Calculated properties

crystal  space group  system  functional  remark  result
NH on NH-precovered Ru(10$\bar{1}$5) (precoverage 8.9 nm⁻²)  -  1.35 nm² cell  optB88-vdW//rev-vdW-DF2  the same calculation in rev-vdW-DF2 missed its lab check on clean surfaces; the layer rearranges into a higher form than its reference, and a lower one may exist  formation energy (against NH3(g) and H2(g)) 0.28 eV; change in adsorption energy from the clean surface (positive if weaker) 0.95 eV
Ti_Ru in a-Ru$_{50}$Zr$_{50}$  -  mean over sites  PBEsol on r²SCAN geometries  not checked against measurements; a learned potential made the glass; some hops differ from the host atom's; sites were chosen for an easy hop of the host's atom  binding energy to a neighbouring Ru vacancy (positive if they attract) -0.42 eV
bare Ta(110)  -  surface Ta atom (bonded to H and 10 Ta; level with the adsorbate-free surface's top heavy atom; one of 2 alike) beside the adsorbed product of the step NH3 → NH2* + H* (NH3 dissociates at a bond to H), coverage 0.81 per nm²  RPBE ΔSCF on r²SCAN+rVV10 geometries  the product may have lower forms  core-level Ta 4f7/2 binding energy (from the Fermi level, calibrated to one measured line) 21.92 eV; core-level Ta 4f7/2 binding-energy shift (relative to the substrate's own line) 0.35 eV
atomistic model 3 of SiO$_2$ on the (001) surface of silicon  -  O atom (bonded to 2 Si at 1.61 to 1.67 Å with an angle of 134°; 3.0 Å from the defect's centre; 1.4 Å into the amorphous SiO2 from the interface) at a Si dangling bond (backed by three Si, a centre of the Pb family) with B in place of the Si (charge -1; spin moment 1 μB; 1.1 Å into the Si from the interface) in a stack  HSE06 ΔSCF  atoms' shifts narrowly missed their lab check; one small model of the interface; the mean of any spin-split line  core-level O 1s binding-energy shift (relative to the mean line inside the amorphous SiO2 without the defect) -1.45 eV
MgO  -  Ge$_\text{Mg}$, net spin 0 μB at charge +2 and 1 μB at charge +1  HISS  one charge is never the lowest (negative U); such values missed their lab check  relaxation energy (charge +2, from the geometry of charge +1) 2.35 eV; Huang Rhys factor (charge +2, from the geometry of charge +1) 31; effective phonon energy (charge +2, along the +2/+1 configuration coordinate) 72 meV; effective phonon energy (charge +1, along the +2/+1 configuration coordinate) 63 meV; emission width at 0 K (hole capture at charge +1) 0.89 eV
Pt(111)/wz-AlN(0001)/Pt(111) heterostructure under short-circuit conditions  -  8 cation planes thick, fcc Pt strained to fit the film, abrupt single-domain model, with 1 N removed and 1 O added for each outermost cation at its top interface, polarized away from the top interface  PBEsol with a finer k-mesh on r²SCAN+rVV10 geometries  the same calculation in HSE06 missed its lab check; an electrode reconstructed  electron barrier (interface that the polarization points away from) 2.39 eV; electron barrier (interface that the polarization points toward) 2.98 eV; hole barrier (interface that the polarization points away from) 1.85 eV; hole barrier (interface that the polarization points toward) 1.26 eV
β-Ga$_2$O$_3$  -  Sn$_\text{Ga}$-Zn$_\text{Ga}$, charge +1, spin 1/2, on the Ga site with 4 O at a mean 1.84 Å and the Ga site with 6 O at a mean 2.00 Å, about Cs symmetry, nucleus: Ga with 6 O at 1.88 to 2.10 Å, 4.36 Å from the atom with the most spin, mean of 2 alike  r²SCAN on HSE06 geometries  -  net spin on the atom (in its Voronoi cell) 0.000 electrons
Ni(Me-amd)2 adsorbed on Al/Ni-terminated NiAl(110) precovered with 5.5 C2H5 per nm²  -  1.64 nm² cell, Me-amd: N,N'-dimethylacetamidinate  rev-vdW-DF2  the layer rearranges into a lower form than its reference  longest Ni-N bond length within the adsorbate 1.90 Å; longest C-N bond length within the adsorbate 1.44 Å; longest Ni-C bond length within the adsorbate 2.35 Å; C-C bond length within the adsorbate 1.50 Å
beta-Si$_3$N$_4$  P6$_3$/m  B$_\text{Si}$-Mg$_\text{Si}$, charge -2, spin 1/2, about Cs symmetry, nucleus: B with 4 N at 1.56 to 1.63 Å, part of the defect, 1.56 Å from the atom with the most spin  PBEsol on HSE06 geometries  -  isotropic ¹¹B hyperfine coupling a -16.0 MHz; axial ¹¹B hyperfine coupling b (A∥ = a + 2b) 2.12 MHz; quadrupole coupling eQVzz/h of ¹¹B 0.40 MHz; net spin on the atom (in its Voronoi cell) -0.006 electrons
reaction Cu(hfac)(cod)(g) + 2 Al(CH3)3(g) → CuAl2(s) + cod(g) + CHCCHCCF2(g) + 2 HCHO(g) + 4 CH3F(g) + 1/2 H2(g)  -  cod: 1,5-cyclooctadiene, hfac: hexafluoroacetylacetonate  optB88-vdW//rev-vdW-DF2  this method missed its lab check, putting depositions too far uphill  electronic reaction energy 6.27 eV; reaction free energy with each gas at 1 bar (200 °C) 2.25 eV; reaction free energy with each gas at 1 bar (300 °C) 1.47 eV; reaction free energy with each gas at 1 bar (400 °C) 0.70 eV
2H-MoTe2 (P63/mmc) with V on 3.12% of the Mo sites (4.1×10²⁰ cm⁻³)  -  bulk layered crystal, periodic array of neutral dopants, at the undoped r2SCAN+rVV10 lattice, no spin-orbit coupling  LAK on r²SCAN+rVV10 geometries  the same calculation in HSE06 missed its lab check  optical effective mass (undoped host with as many holes in rigid bands) 1.14 m_e; unscreened plasma energy (undoped host with as many holes in rigid bands) 0.700 eV
La on Ru's site in amorphous Ru70Ta30  -  mean over sites  PBEsol on r²SCAN geometries  the same calculation in r2SCAN missed its lab check; a learned potential made the glass; some hops differ from the host atom's; only 1 site gave a value; sites were chosen for an easy hop of the host's atom  activation energy of the vacancy hop relative to Ru's own (barrier difference less binding) -2.96 eV